crystal; space group; case; method; remark; result
Hf2SnS5Se; -; V substituting for Hf (next to 6 S) in a sheet, 1 in 6; HSEsol; -; electron affinity 5.88 eV
VIrCoGa; No. 216; Pt at the Co position (Pt_Co), 1 out of 8; r2SCAN; -; "lattice constant a 5.954 Å; mean distance from the doped site to its 8 nearest neighbours 2.642 Å; change in volume per atom 1.168 %"
Sn2GeSi4C3; Cm; -; LDA; -; density of states within about 0.4 eV of the Fermi level 0.182 states/eV per atom
La9ScSn2; No. 123; neutral La vacancy (V_La) (site 4 of 4), supercell of 24 atoms; mBEEF; -; density of states within about 0.4 eV of the Fermi level 1.293 states/eV per atom
Ba2SrCl6; Immm; (100) surface, 10.1 Å film; PBEsol; -; electron affinity 1.40 eV
Ga6Te3Se2S; No. 8; neutral Se vacancy (V_Se) (site 2 of 2), supercell of 36 atoms; HSE06+D3(BJ); -; "theoretical widest gap near the Fermi level 0.671 eV; theoretical gap between filled and empty levels 0.671 eV"
Be3ZnO4 (100) surface; No. 121; 8.0 Å thin film; HSE06; -; ionization energy 7.60 eV
AgZnGaTe3 (010) surface; No. 8; 10.8 Å thin film; r2SCAN; -; electron affinity 3.70 eV
Cd2Zn4S3Te3; P3m1; neutral S vacancy (next to 4 Zn), 48-atom cell, from the pure elements; r2SCAN; -; formation energy 3.47 eV
In3Ga5Se5S3; P3m1; As substituting for Se (site 5 of 5), 1 in 15; HSE06+D3(BJ); doubtful: the cell isn't fully relaxed; "theoretical widest gap near the Fermi level 1.490 eV; theoretical gap between filled and empty levels 0.000 eV"
SrMg4La; F-43m; -; r2SCAN; -; density of states within about 0.4 eV of the Fermi level 0.766 states/eV per atom
ordered Ga0.5Al0.5As0.5Sb0.5; No. 115; neutral Al vacancy (V_Al) (next to 4 Sb), relative to the pure elements, supercell of 32 atoms; BEEF-vdW; doubtful: it includes the strain energy of another functional's geometry; formation energy 1.57 eV
LaFI2; No. 194; -; rev-vdW-DF2; -; theoretical band gap 2.53 eV
SrCaMgPBi; Cmc21; -; r2SCAN; -; hole mass (harmonic mean over directions) 0.353 m_e
MgAgP (110) surface; No. 216; 10.7 Å thin film; HSE06; -; "mean distance to the nearest neighbour 2.595 Å; distance between the film's outermost nuclei 8.787 Å; shortest distance between two atoms 2.548 Å"
La2CuZnSi2; No. 187; neutral Si vacancy (V_Si) (next to 3 Zn), supercell of 24 atoms; PBEsol; -; density of states within about 0.4 eV of the Fermi level 0.760 states/eV per atom